formula & space group & functional & computed band gap [eV] \\
\hline
Si3Ge & Fm-3m & WC & 0.00 \\